{"formula": "rock-salt ThN", "sg": "Fm-3m", "xc": "MS2", "electronic density of states near the Fermi level (within about 0.2 eV) [states/eV per atom]": 0.459, "⟨vF⟩ [10⁵ m/s]": 7.489}